Simulation summary

Calculations on a C atom (in CO; bonded to O, and to Co of the surface) of the adsorbed product of the step CCTBA → CO* + C11H10Co2O5* (CCTBA dissociates at its Co-C bond) on clean Co(0001) surface (surface coverage 1.19 nm⁻²) with r2SCAN ΔSCF on r2SCAN+rVV10 geometries (remark: its lab check passed, but had no case like this; the product may have lower forms) yield a BE(C 1s) relative to the Fermi edge with single-line experimental calibration of 285.68 eV.

With HSE06 on r2SCAN geometries, we obtain for an extra Ru atom in amorphous SrTiO3 (charge +2, Fermi level at mid-gap, mean over cells' lowest sites) (remark: not checked against measurements; a learned potential made the glass) a solution energy relative to an isolated Ru atom of -4.23 eV.

Calculations on Ni(CO)4* on Ni/Si-terminated NiSi(111) precovered with 3.5 CH3/nm² (surface cell area 1.16 nm²) with rev-vdW-DF2 yield a Bader net charge Q_ads of -0.04 e, a Δφ on adsorption of 0.01 eV and a highest harmonic vibrational frequency of the adsorbate of 2099 cm-1.

Calculations on the La_Hf–V_O center in zircon-type HfSiO4 (most favourable atomic arrangement for each defect charge) with r²SCAN (remark: not checked against measurements) yield a relaxation volume in charge state -2 with the Fermi level at the valence band maximum of 14.4 Å^3 and a relaxation volume for q = -2, EF at the CBM of 6.5 Å^3.

Calculations on the F_O–Y_La center in hexagonal La2O3 (q = +1, O site (6 × La, 2.73 Å)) with r²SCAN yield an average partial charge from Bader analysis of 2 oxygen atoms 2.2 Å away from the defect center of -1.39 e, an average partial charge from Bader analysis of 2 oxygen atoms 2.9 Å away from the defect center of -1.45 e, an average partial charge from Bader analysis of 2 lanthanum atoms 3.1 Å away from the defect center of 2.10 e, a net atomic charge from Bader analysis for one O atom 3.2 Å from the center of the defect of -1.36 e, an average partial charge from Bader analysis of 2 lanthanum atoms 3.2 Å away from the defect center of 2.09 e and a net atomic charge from Bader analysis for one O atom 3.3 Å from the center of the defect of -1.38 e.

With DD-RSH-CAM, we obtain for the point defect Ce_Hf in ZrHfO4 (space group Cmmm, orthorhombic) (remark: not checked against measurements) a ZPL energy for hole capture by the -1 charge state of 4.16 eV, a Franck-Condon shift dFC for capture of a hole by a center of charge -1 of 1.30 eV, an average phonon energy for hole capture in charge state -1 of 80 meV, a Huang–Rhys factor S (lower bound, hole capture, q = -1) of 16.3, a classical hole capture barrier (q = -1) of 1.58 eV and a photoluminescence peak energy for radiative recombination of a valence-band hole with the defect in charge state -1 of 2.86 eV.

With r2SCAN with a full core hole, we obtain for an O atom (neighbours Zn at 1.95 Å (which has 4 O), Zn at 1.96 Å (4 O), Ga at 1.98 Å (5 O), Zn at 2.09 Å (5 O)) in amorphous InGaZnO_x (In/Ga/Zn molar ratio 2/1/3) (undefected host, quenched structure no. 7, broadening width 1 eV, energies corrected to reproduce the experimental peak in ZnO) (remark: such values missed their lab check; a learned potential made the glass) an O K-edge XANES peak energy (peak 5 of 6) of 540.4 eV and an O K-edge XANES peak energy (peak 6 of 6) of 543.5 eV.

Calculations on the etch step (*C)3CH + H2O(g) + H2O(g) → (*C)3C(OH) + H2(g) + H2O(g) (H2O replacing H, with a second H2O as the proton's relay) on diamond(111), with one H on each top C atom (0.88 nm² cell) with rev-vdW-DF2//r2SCAN+rVV10 (remark: not checked against measurements) yield an energy of reaction for infinitely separated reactants and products of 0.79 eV.

With rev-vdW-DF2, we obtain for an ordered monolayer of the carboxylic acid C7H5F9O2 (R-COOH → RCOO* + ½ H2, R = 1H,1H,2H,2H-perfluorohexyl) on bare Al(111) surface (3.63 × 10¹⁴ molecules/cm², 1 per cell) (remark: not checked against measurements) a bare-surface work function Φ0 of 4.25 eV.

Calculations on a lone Al adatom at a square-microfaceted A step on Ti(0001) with transition-state theory on PBEsol (remark: the same calculation in r2SCAN+rVV10 missed its lab check on barriers) yield an on-terrace surface-diffusion hopping rate per path at 25 °C of 4.9e+10 s⁻¹ and an on-terrace surface-diffusion hopping rate per path at 100 °C of 1.2e+11 s⁻¹.

With r²SCAN, we obtain for a freestanding (112) thin film (t = 1.75 nm) of tetragonal NbP (space group I41md, tetragonal) (16 atomic planes, asymmetric terminations, upper face ending in Nb, 300 K, conduction in the [1-10] direction, site-projected within atomic spheres) (remark: magnetic here, unlike the bulk, perhaps spuriously; functionals differ widely on its moments) a ballistic conductance projected onto layer 13 from the top (Nb), normalised to the total of 7.3 %, a ballistic conductance projected onto layer 14 from the top (P), normalised to the total of 0.5 %, a ballistic conductance projected onto layer 15 from the top (Nb), normalised to the total of 23.0 % and a ballistic conductance projected onto layer 16 from the top (P), normalised to the total of 1.3 %.

With ωB97M-V/SMD//B3LYP-D4, we obtain for the first transition state in the aqueous cleavage of the Ga-O bond of Ga(OH)2(H2O)-OSi(OH)3 (a cluster model of a silicate of Ga) by HF (3 further explicit waters, etchant at 1 mol/L, a path on which the metal first binds the new group; at this point: Ga-F forms) a Wiberg bond index (WBI) for the Ga-O bond to the departing group of 0.65, an intrinsic atomic orbital (IAO) charge on the Ga center of 1.39 e, an IAO charge on the leaving O of -1.02 e and a WBI(Ga–F, forming) of 0.11.

With DD-RSH-CAM, we obtain for the point defect Ru_i in orthorhombic ZnMgO2 (space group Pmc21, orthorhombic) (alloy with an ordered atomic arrangement) (remark: a lower state may be missing; less sure for a partly filled d or f shell; a charge may not be stable; the host's gap may be too wide; this method missed its lab check) a (2+/+) level relative to the valence band maximum of 4.44 eV, a (2+/+) level's depth below the conduction band minimum of 1.29 eV, a (+/0) level relative to the valence band maximum of 4.63 eV and a (+/0) level's depth below the conduction band minimum of 1.11 eV.

With PBEsol, we obtain for the band of the symmetric C-H stretch of CH3 bonded to C (one mode per cell) at the reacting site before the step O-Ru(EtCp)* + N2H4 → O-Ru(NHNH2)* + EtCpH (earlier: Ru(EtCp)(dmpd) binds at O-H and loses dmpd as Hdmpd; dmpd = 2,4-dimethylpentadienyl) on low-cristobalite SiO2(101) (single-silanol coverage: 4.9 nm⁻²) (cell area 1.6 nm²) (remark: not checked against measurements; another conformer than in r2SCAN+rVV10; rough, from few k-points) an IIR per cell (in-plane, x + y) of 19 km/mol.

Calculations on a short-circuited Pt(001)/PbZr0.5Ti0.5O3(001)/Pt(001) capacitor with a tetragonal P4mm film (16 cation planes thick, ending in (Zr,Ti)O2 below and PbO above, ordered alloy, fcc Pt strained to fit the film, abrupt single-domain model) with r2SCAN+rVV10 (remark: not checked against measurements) yield an electrode ε2 (lower principal value, matched to film, tensile +) of 1.3 % and a major principal strain imposed on the electrode to fit the film (positive in tension) of 1.3 %.

With harmonic transition-state theory on rev-vdW-DF2, we obtain for the decomposition of surface-bound HCOOH to surface-bound CHOH and O on Ru(0001) with 11.8 coadsorbed F atoms per nm² (surface cell area 1.02 nm²) (remark: this method missed its lab check on clean surfaces' barriers) a log10(kf/s⁻¹) at 200 °C of -5.7, a log10(kf/s⁻¹) at 300 °C of -2.6, a log10(kf/s⁻¹) at 400 °C of -0.5, a log10 of the backward rate constant in site⁻¹ s⁻¹ at 300 °C and unit coverages of 8.7 and a log₁₀ of the reaction probability per gas-surface collision at 300 °C, without blocking by the layer of -8.5.